amorphous HfO2 with 6.7 OH per nm², reaction O-H* + Hf(OtBu)4 → O-Hf(OtBu)3* + tBuOH (Hf(OtBu)4 = tetrakis(tert-butoxo)hafnium) at a full inhibitor layer of acetic acid (bound by AcOH + OH* → C2H3O2* + H2O; 6.7 per nm²), less one molecule per cell,, 1.19 nm² cell, gas at 10 Pa by transition-state theory on HSE06-D3(BJ)//r2SCAN+rVV10 (remark: not checked against measurements; a higher saddle may lie on the way; a surface atom is drawn up, over an unknown barrier; an unconfirmed saddle; one patch of a glass that a learned potential made; with estimated vibrations) => log10 of the reverse rate constant in s⁻¹ (250 °C) 9.7, log10 of the reaction probability per collision (250 °C) -13.2
SiO2 (amorphous, dried, strained exposed Si, 1.4 free OH/nm²), reaction MoOCl4 → MoOCl4* (with its Mo=O added across a bond of the surface's Si, which opens), simulation cell cross-section 1.45 nm² by r2SCAN+rVV10 (remark: one patch of a glass that a learned potential made; the slab has a lower form) => length of the new Mo-O bond in the product 1.88 Å, length of the new O-Si bond in the product 1.66 Å
SiCl4 adsorbed on AlN(10-10), with one F on each top Al and one H on each top N, undissociated, 1.08 molecules/nm² by r2SCAN+rVV10 => shortest nonbonded distance from adsorbate Cl to surface H 2.77 Å, largest change in Si-Cl bond length on adsorption -0.011 Å
hydrogen-terminated Si(001)-2×1 surface with one phosphorus atom just beneath the reaction site, reaction Ge2H6(g) + H* → GeH3* + GeH4(g) (exchange with a surface group; the two bonds swap partners) at a surface Si atom, periodic surface cell, 2.36 nm² by rev-vdW-DF2//r2SCAN+rVV10 (remark: not checked against measurements) => adsorption energy before reaction (negative if bound) -0.33 eV, reaction energy (from the separated reactants to the separated products) -0.15 eV, reaction energy (from the separated reactants to the adsorbed products, before desorption) -0.37 eV, desorption energy of the gaseous product 0.21 eV
reaction Zr(N(CH3)2)2* → Zr(CH3NCH2)(N(CH3)2)* + H* on Si-terminated ZrSi2(021) (axes c < a < b) by rev-vdW-DF2 (remark: the barrier may be too low, as DFT didn't follow the whole path) => C-H distance in the transition state (breaking bond) 1.67 Å, magnitude of the transition state's imaginary frequency (rigid slab) 713 cm-1, net Bader charge on the adsorbate in the transition state -0.03 e, zero-point correction to the forward barrier -0.14 eV
low-k organosilicate glass (SiCOH) with a 2:3 CH3:Si ratio (Si27C18O45H54 supercell), reaction Si-O + HBr → Si-Br + H-O of one molecule with one Si-O bond, min. found across such bonds by rev-vdW-DF2 on r2SCAN+rVV10 geometries (remark: the same calculation in r2SCAN+rVV10 missed its lab check on reaction energies; the glass is a bond-switching model) => reaction energy (from the free gas and the empty glass, negative if favourable) -0.18 eV
interstitial H in amorphous In-Ga-Zn oxide (In:Ga:Zn = 4:1:1), 174-atom sample no. 6, Fermi level at the conduction band minimum, against ½H2 by HSE06 (remark: a learned potential made the glass; the activation energy is too high, to judge by measurements) => lowest formation energy plus long-range migration barrier (charge +1) -0.11 eV
gas-phase dissociation As(OEt)2 → As(OEt) + OEt by PBE0-D3(BJ)//ωB97X-D3(BJ) (remark: not checked against measurements; a structure keeps a stray imaginary mode) => bond dissociation energy at 0 K 2.85 eV
(221)[1-10] symmetrical tilt grain boundary in C11b WSi2 by GGA-PBEsol (remark: not checked against measurements) => work of separation 3.64 J/m²
the Σ59 (553)[1-10] symmetric tilt grain boundary in fluorite CoSi2 by RPBE (remark: not checked against measurements; may include another fault beside the boundary; a lower structure may exist; may depend on the cell's size) => work of separation 2.10 J/m²
gas-phase reaction TeH(OtBu) → TeH(OH) + Me2C=CH2 by ωB97M(2)//PBE0-D3(BJ) (remark: not checked against measurements) => activation enthalpy at 298 K (one step) 224.8 kJ/mol
the gas-phase dissociation GeClI2 → GeI2 + Cl by ωB97M-V//ωB97X-D3(BJ) (remark: not checked against measurements) => bond dissociation energy at 0 K 2.20 eV